When Zr6MnInBi (space group P-6) is calculated with r2SCAN-L, the formation energy from the elements is -0.24 eV per atom.
When InAlSe2 (space group P-1) is calculated with DFT-HSE06 (remark: doubtful: it includes the strain energy of another functional's geometry), the formation energy from the elements is -0.77 eV per atom.
We ran DFT-PBEsol on monoclinic In3GaAl2N4P2 (space group C2) (remark: doubtful: it relaxed to a cell whose proportions differ from the given one's by over 8%) and found that its formation energy from the elements is -0.29 eV per atom.
When orthorhombic Ba2SrO3 (space group Immm) is calculated with DFT-HSE06, the formation energy from the elements is -2.60 eV per atom.
When monoclinic Mg2TaN3 (space group C2/m) is calculated with DFT-HSE06 (remark: doubtful: it includes the strain energy of another functional's geometry), the formation energy from the elements is -1.22 eV per atom.
When Ni2PTe2 (space group P63/mmc) is calculated with rVV10, the formation energy from the elements is -0.19 eV per atom.
We ran SCAN+rVV10 on MgYNi2Si2 (space group P-3m1) (remark: doubtful: it includes the strain energy of another functional's geometry) and found that its formation energy from the elements is -0.68 eV per atom.
When monoclinic Cd4Zn6SeS3Te6 (space group Cm) is calculated with PET-MAD-S 1.6+D3(BJ) (machine-learned potential), the formation energy from the elements is -0.65 eV per atom.
When orthorhombic LaIrIn2 (space group Cmcm) is calculated with DFT-PBEsol, the formation energy from the elements is -0.58 eV per atom.
When monoclinic CaTaNb2O8 (space group Cm) is calculated with DFT-r2SCAN, the formation energy from the elements is -3.03 eV per atom.
We ran DFT-PBEsol on monoclinic Ga6Al4As3NP6 (space group C2) and found that its formation energy from the elements is -0.43 eV per atom.
When Ti4CO (space group I41md) is calculated with r2SCAN+D3(BJ) (remark: doubtful: it includes the strain energy of another functional's geometry), the formation energy from the elements is -1.44 eV per atom.
When rhombohedral ordered Hf0.5Zr0.5Cu3 (space group R-3) is calculated with DFT-PBEsol, the formation energy from the elements is -0.11 eV per atom.
We ran r2SCAN+rVV10 on monoclinic Ni2CuTe6 (space group C2/m) (remark: doubtful: it includes the strain energy of another functional's geometry) and found that its formation energy from the elements is -0.16 eV per atom.
When tetragonal Fe4Al3 (space group I4/mmm) is calculated with DFT-HSE06 (remark: doubtful: it includes the strain energy of another functional's geometry), the formation energy from the elements is -0.15 eV per atom.
We ran rVV10 on monoclinic Pd2GeO6 (space group C2/m) and found that its formation energy from the elements is -0.86 eV per atom.
When monoclinic La4MoSeS2Te8 (space group Cm) is calculated with mBEEF (remark: doubtful: it includes the strain energy of another functional's geometry), the formation energy from the elements is -1.02 eV per atom.
When hexagonal TiNbSi (space group P-62m) is calculated with PET-MAD-S 1.6 (machine-learned potential), the formation energy from the elements is -0.74 eV per atom.
We ran WC on Ba2Al3GaO8 (space group P3) (remark: doubtful: it includes the strain energy of another functional's geometry) and found that its formation energy from the elements is -2.82 eV per atom.
We ran DFT (LDA) on Mo2RuTe4 (space group P-1) (remark: doubtful: it includes the strain energy of another functional's geometry) and found that its formation energy from the elements is -0.25 eV per atom.
When orthorhombic CuSbTe (space group Pnma) is calculated with DFT-r2SCAN, the formation energy from the elements is -0.08 eV per atom.
When rhombohedral MgHg3ZnTe5 (space group R3m) is calculated with MACE-MPA-0+D3(BJ) (machine-learned potential), the formation energy from the elements is -0.28 eV per atom.
We ran DFT-HSE06 on tetragonal Cs2PbCl2At2 (space group I4/mmm) and found that its formation energy from the elements is -1.62 eV per atom.
When tetragonal TlInAl2Po4 (space group I422) is calculated with DFT-PBEsol, the formation energy from the elements is -0.20 eV per atom.